Calculated properties

compound & case & method & remark & forward intrinsic coercive field (maximum-slope estimate from the switching path) [MV/cm] & homogeneous-switching coercive field from the path's steepest slope, backward [MV/cm] \\
\hline
B-doped wurtzite Al0.75Sc0.25N with B on 2.08% of cation sites & 0 GPa, one Al35Sc12BN48 quasirandom supercell, spatially uniform +P to −P switching through P6_3/mmc & DFT-PBEsol & the same calculation in r2SCAN+rVV10 missed its lab check; real films switch at far lower fields & 13.8 & 13.6 \\
Hf0.5Zr0.5O2:Y (Pca2₁, 6.25% cation-site substitution, 1.56% of O sites vacant for charge balance) & biaxially strained (-3%) (001) film, single Hf15Zr15Y2O63 SQS, coherent polarization reversal, O-crossing path through Pbcm (cation planes traversed) & DFT-PBEsol & the same calculation in r2SCAN+rVV10 missed its lab check; real films switch at far lower fields & 17.9 & 16.4 \\
AlN (wurtzite), Y content 16.7% of all cation sites, adjacent basal planes filled in turn by Y & stress-free Al40Y8N48 supercell, coherent polarization reversal via the layered hexagonal structure & DFT (LDA) & the same calculation in r2SCAN+rVV10 missed its lab check; real films switch at far lower fields & 26.3 & 26.3 \\
B-doped wurtzite Al0.75Sc0.25N with B on 8.33% of cation sites & (0001)-oriented film at +3% epitaxial strain, biaxial, one Al32Sc12B4N48 special quasirandom structure, uniform switching through the hexagonal layered (h-BN-type) phase & DFT-PBEsol & the same calculation in r2SCAN+rVV10 missed its lab check; real films switch at far lower fields & 11.9 & 14.1 \\
Hf0.5Zr0.5O2:Mn (Pca2₁, 6.25% cation-site substitution, 3.12% of O sites vacant for charge balance) & zero stress, single Hf15Zr15Mn2O62 SQS, homogeneous polarization switching via the tetragonal phase & r2SCAN+rVV10 & this method missed its lab check; real films switch at far lower fields & 10.2 & 6.6 \\
polar orthorhombic (Pca21) Hf0.5Zr0.5O2 with Gd on 3.12% of the cation sites and F on 1.56% of the anion sites & stress-free, one quasi-random Zr16Hf15GdO63F cell, uniform polarization reversal with oxygen crossing the cation planes, through Pbcm & DFT-PBEsol & the same calculation in r2SCAN+rVV10 missed its lab check; real films switch at far lower fields & 15.8 & 15.7 \\
polar orthorhombic (Pca21) ZrO2 with Sc on 6.25% of the cation sites and compensating vacancies on 1.56% of the O sites & (001) film at 0% biaxial strain, one quasi-random Zr30Sc2O63 cell, uniform polarization reversal with oxygen crossing the cation planes, through Pbcm & r2SCAN+rVV10 & this method missed its lab check; real films switch at far lower fields & 14.9 & 14.6 \\
Y-doped wurtzite Al0.75Sc0.25N with Y on 16.7% of cation sites & (0001)-oriented film at -3% epitaxial strain, biaxial, one Al28Sc12Y8N48 special quasirandom structure, uniform switching through the hexagonal layered (h-BN-type) phase & r2SCAN+rVV10 & this method missed its lab check; real films switch at far lower fields & 41.6 & 41.1 \\
Hf0.5Zr0.5O2:Ca (Pca2₁, 3.12% cation-site substitution, 1.56% of O sites vacant for charge balance) & biaxially strained (+1%) (111) film, single Zr16Hf15CaO63 SQS, coherent polarization reversal, O-crossing path through Pbcm (cation planes traversed) & DFT-PBEsol & the same calculation in r2SCAN+rVV10 missed its lab check; real films switch at far lower fields & 18.5 & 17.1 \\
Pca2₁ Hf0.5Zr0.5O2 with 6.25% Ce on the cation sites & (111) film, +3% biaxial strain, Hf15Zr15Ce2O64 SQS cell, homogeneous polarization switching with polar and spacer layers interchanged & DFT-PBEsol & the same calculation in r2SCAN+rVV10 missed its lab check; real films switch at far lower fields & 11.9 & 11.4 \\
polar orthorhombic (Pca21) HfO2 & (101) film at +2% biaxial strain, uniform polarization reversal with the polar and spacer layers swapping roles & DFT-PBEsol & the same calculation in r2SCAN+rVV10 missed its lab check; another path to the same state is lower; real films switch at far lower fields & 16.1 & 16.0 \\
Hf0.5Zr0.5O2:Al (Pca2₁, 6.25% cation-site substitution, 1.56% of O sites vacant for charge balance) & biaxially strained (+2%) (001) film, single Hf15Zr15Al2O63 SQS, coherent polarization reversal, O-crossing path through Pbcm (cation planes traversed) & DFT (LDA) & the same calculation in r2SCAN+rVV10 missed its lab check; real films switch at far lower fields & 18.1 & 15.6 \\
polar orthorhombic (Pca21) HfO2 with Zr on 25% of the cation sites, with the dopants filling adjacent cation planes in turn, normal to the polar phase's b axis & stress-free, Hf24Zr8O64 cell, uniform polarization reversal through the tetragonal structure & DFT-PBEsol & the same calculation in r2SCAN+rVV10 missed its lab check; real films switch at far lower fields & 16.4 & 16.3 \\
Pca21-phase HfO2 in which Si fills adjacent cation planes normal to b in turn, on 6.25% of the cation sites & zero stress, Hf30Si2O64 supercell, homogeneous switching via Pbcm with O atoms crossing the cation planes & DFT (LDA) & the same calculation in r2SCAN+rVV10 missed its lab check; real films switch at far lower fields & 30.9 & 20.4 \\
Hf0.5Zr0.5O2:Sc (Pca2₁, 6.25% cation-site substitution, 1.56% of O sites vacant for charge balance) & biaxially strained (+2%) (111) film, single Hf15Zr15Sc2O63 SQS, coherent polarization reversal, O-crossing path through Pbcm (cation planes traversed) & DFT-PBEsol & the same calculation in r2SCAN+rVV10 missed its lab check; real films switch at far lower fields & 17.4 & 17.6 \\
HfO2:Mg (Pca2₁, 3.12% cation-site substitution, 1.56% of O sites vacant for charge balance) & (111) film, -1% biaxial strain, Hf31MgO63 SQS cell, homogeneous polarization switching with polar and spacer layers interchanged & r2SCAN+rVV10 & this method missed its lab check; another path to the same state is lower; real films switch at far lower fields & 14.7 & 11.2 \\
Al-doped ferroelectric orthorhombic HfO2 (Pca2_1, 12.5% of cation sites) with charge-compensating vacancies on 3.12% of the O sites and the dopants successively filling adjacent cation planes perpendicular to the a axis & polar–spacer layer exchange pathway, uniform ferroelectric switching in a Hf28Al4O62 supercell at zero stress & DFT-PBEsol & the same calculation in r2SCAN+rVV10 missed its lab check; real films switch at far lower fields & 10.0 & 6.1 \\
Nd-doped wurtzite AlN with Nd on 8.33% of cation sites & 0 GPa, one Al44Nd4N48 quasirandom supercell, spatially uniform +P to −P switching through P6_3/mmc & DFT (r2SCAN) & the same calculation in r2SCAN+rVV10 missed its lab check; real films switch at far lower fields & 32.2 & 31.9 \\
HfO2:Co (Pca2₁, 3.12% cation-site substitution, 1.56% of O sites vacant for charge balance) & zero stress, single Hf31CoO63 SQS, homogeneous polarization switching via the tetragonal phase & r2SCAN+rVV10 & this method missed its lab check; real films switch at far lower fields & 16.3 & 14.3 \\
ZrO2:Mg (Pca2₁, 3.12% cation-site substitution, 1.56% of O sites vacant for charge balance) & biaxially strained (+1%) (001) film, single Zr31MgO63 SQS, coherent polarization reversal, O-crossing path through Pbcm (cation planes traversed) & DFT (LDA) & the same calculation in r2SCAN+rVV10 missed its lab check; real films switch at far lower fields & 14.1 & 14.1 \\
Ca and Ta co-doped wurtzite AlN (16.7% and 8.33% of cation sites, respectively) & 0 GPa, one Al36Ca8Ta4N48 quasirandom supercell, spatially uniform +P to −P switching through P6_3/mmc & DFT-PBEsol & the same calculation in r2SCAN+rVV10 missed its lab check; real films switch at far lower fields & 20.8 & 18.5 \\
Hf0.5Zr0.5O2:Sc (Pca2₁, 6.25% cation-site substitution, 1.56% of O sites vacant for charge balance) & zero stress, single Hf15Zr15Sc2O63 SQS, homogeneous polarization switching via the tetragonal phase & r2SCAN+rVV10 & this method missed its lab check; real films switch at far lower fields & 11.7 & 11.2 \\
wurtzite GaN with Mg on 4.17% of the cation sites and Si on 4.17% of the cation sites & stress-free, one quasi-random Ga44Mg2Si2N48 cell, uniform polarization reversal through the layered hexagonal structure & DFT-PBEsol & the same calculation in r2SCAN+rVV10 missed its lab check; real films switch at far lower fields & 40.4 & 40.9 \\
ZrO2:Ca (Pca2₁, 3.12% cation-site substitution, 1.56% of O sites vacant for charge balance) & zero stress, single Zr31CaO63 SQS, homogeneous polarization switching via the tetragonal phase & DFT-PBEsol & the same calculation in r2SCAN+rVV10 missed its lab check; real films switch at far lower fields & 7.8 & 6.0 \\
polar orthorhombic (Pca21) ZrO2 with Ta on 12.5% of the cation sites and N on 6.25% of the anion sites & zero stress, single Zr28Ta4O60N4 SQS, homogeneous polarization switching via the tetragonal phase & DFT-PBEsol & the same calculation in r2SCAN+rVV10 missed its lab check; real films switch at far lower fields & 9.5 & 11.9 \\
wurtzite AlN with Sc on 33.3% of the cation sites & (0001) film at +1% biaxial strain, one quasi-random Al32Sc16N48 cell, uniform polarization reversal through the layered hexagonal structure & DFT-PBEsol & the same calculation in r2SCAN+rVV10 missed its lab check; real films switch at far lower fields & 14.5 & 14.4 \\
Hf0.5Zr0.5O2:Be (Pca2₁, 3.12% cation-site substitution, 1.56% of O sites vacant for charge balance) & cell relaxed to zero stress, single Zr16Hf15BeO63 SQS, all units switched together through Pbcm, oxygen penetrating the cation planes & DFT-PBEsol & the same calculation in r2SCAN+rVV10 missed its lab check; real films switch at far lower fields & 15.0 & 15.1 \\
polar orthorhombic (Pca21) HfO2 with Al on 6.25% of the cation sites and compensating vacancies on 1.56% of the O sites, with the dopants filling adjacent cation planes in turn, normal to the polar phase's c axis & stress-free, Hf30Al2O63 cell, uniform polarization reversal with oxygen crossing the cation planes, through Pbcm & DFT (LDA) & the same calculation in r2SCAN+rVV10 missed its lab check; real films switch at far lower fields & 15.3 & 15.3 \\
Ca and Ta co-doped wurtzite AlN (25% and 12.5% of cation sites, respectively) & 0 GPa, one Al30Ca12Ta6N48 quasirandom supercell, spatially uniform +P to −P switching through P6_3/mmc & DFT (r2SCAN) & the same calculation in r2SCAN+rVV10 missed its lab check; real films switch at far lower fields & 19.6 & 18.6 \\
wurtzite Zn0.67Mg0.33O with germanium substituted on 2.08% of cation sites and a compensating cation-vacancy concentration of 2.08% of cation sites & 0 GPa, one Zn30Mg16GeO48 quasirandom supercell, spatially uniform +P to −P switching through P6_3/mmc & DFT-PBEsol & the same calculation in r2SCAN+rVV10 missed its lab check; real films switch at far lower fields & 11.5 & 8.2 \\
polar orthorhombic (Pca21) Hf0.5Zr0.5O2 with Ga on 6.25% of the cation sites and Ta on 6.25% of the cation sites & stress-free, one quasi-random Hf14Zr14Ga2Ta2O64 cell, uniform polarization reversal through the tetragonal structure & DFT (LDA) & the same calculation in r2SCAN+rVV10 missed its lab check; real films switch at far lower fields & 10.2 & 10.9 \\
polar orthorhombic (space group No. 29, Pca2_1) HfO2 containing W on 12.5% of cation sites and compensating cation-site vacancies on 6.25% of cation sites & σ = 0, one Hf26W4O64 SQS supercell, coherent polarization reversal with polar/spacer layer exchange & DFT (r2SCAN) & the same calculation in r2SCAN+rVV10 missed its lab check; real films switch at far lower fields & 12.0 & 11.0 \\